First-principles data

compound	space group	theory	remark	result
CsYZnTe3	Cmcm, No. 63	HSE06	-	theoretical smallest direct gap 2.19 eV
cesium tribromide (CsBr3)	P6_3/mmc, No. 194	HSE06+D3	-	theoretical smallest direct gap 1.45 eV; theoretical SOC-corrected band gap 1.42 eV; crystal density 4.60 g cm⁻³; E_compound − E_competing phases 66 meV per atom
CuGaSi2AsP3	P1, No. 1	r2SCANh	-	theoretical smallest direct gap 1.56 eV; theoretical SOC-corrected band gap 1.51 eV; crystal density 3.92 g cm⁻³; E_compound − E_competing phases 4 meV per atom
Ge4SiO4Te2Se4	I-4	HSE06	-	theoretical smallest direct gap 2.75 eV
(C2H6)(CH4)(HCl)2(PCl2F)	P1	HSE06	-	theoretical smallest direct gap 6.16 eV
LaSmTa2O8	P2_1, No. 4	HSE06	4f levels left out	theoretical smallest direct gap 5.32 eV; theoretical SOC-corrected band gap 5.10 eV
dysprosium disilicate (Dy2Si2O7)	P-1, No. 2	HSE06	4f levels left out	theoretical smallest direct gap 6.61 eV
Pb2TiVO6	I4mm, No. 107	HSE06	-	theoretical smallest direct gap 3.34 eV